First-principles data

compound  space group  case  method  remark  result
MgCu$_2$SiSeTe$_3$  #8  -  GGA-PBEsol  -  heat of formation -0.3 eV per atom
Ba$_4$Sr$_2$ZrO$_8$  #139  -  r²SCAN  -  static dielectric constant 36
CsRbK4Te2H2  I4/mmm  -3% uniaxial strain along [110]  AM05  -  E$_{strained}$ − E$_{unstrained}$ 2.705 meV/atom; uniaxial stress (+ tensile, − compressive) -0.895 GPa
AlBr2  C2/m  -  DD-RSH-CAM  -  computed lowest direct bandgap 6.030 eV
Ba$_6$S$_5$Te  #12  -  PET-MAD-S 1.6 (machine-learned potential)  -  heat of formation -2.4 eV per atom
ZnAl$_2$HfN$_4$  #121  -  r²SCAN  -  lowest optical phonon frequency at Γ (imaginary shown as negative) 170.6 cm⁻¹; mean clamped-ion dielectric constant 5.363; polarization-averaged long-wavelength refractive index 2.316; n$_e$ − n$_o$ 0.040
TaAgPtZn  #119  constrained to the TaRhPtZn lattice  HSE06  without LO-TO splitting  highest-frequency Γ mode without LO–TO splitting 215 cm⁻¹
YAg$_5$As  #123  -  LDA (VWN)  -  electronic density of states near the Fermi level (within about 0.2 eV) 0.460 states/eV per atom
La$_2$PtAu  #166  -  AM05  -  cell volume per atom 28 A^3/atom
GaAlNAs  P-4m2  -  GGA-PBEsol  without LO-TO splitting  highest-frequency Γ mode without LO–TO splitting 530 cm⁻¹
BeNa$_2$SiSe$_4$  #82  -  r²SCAN  -  cell volume per atom 23 A^3/atom
Cu$_2$Ga$_2$TeSe$_3$  #5  -  SCAN+rVV10  doubtful: it includes the strain energy of another functional's geometry  ΔH$_{mix}$ relative to CuGaSe$_2$ (I-42d) and CuGaTe$_2$ (I-42d) 13.26 meV/atom
PtLiAgSb  F-43m  on the lattice of PtPdAgSb  LAK  -  computed VBM–CBM gap 0.0 eV
KGeSb  #160  -  SG4  -  bulk elastic modulus 29 GPa
Mg$_2$Cd$_2$Zn$_2$Te$_5$Se  #5  -  PET-MAD-S 1.6 (machine-learned potential)  -  arithmetic mean of the Voigt and Reuss shear moduli 17.07 GPa; Young's modulus (Voigt–Reuss–Hill average) 45.04 GPa; maximum zone-centre vibrational frequency of the computational cell 284.8 cm⁻¹; ΔH$_{mix}$ relative to MgCdZnSe$_3$ (Imm2) and MgCdZnTe$_3$ (Imm2) 3.419 meV/atom; Voigt-Reuss-Hill Poisson ratio ν$_{VRH}$ 0.319; polycrystalline longitudinal elastic wave velocity v$_l$ 3.592 km/s
Ga$_2$Sb$_2$S$_3$Te$_3$  #166  -  r2SCAN+D3(BJ)  without LO-TO splitting  highest-frequency Γ mode without LO–TO splitting 272 cm⁻¹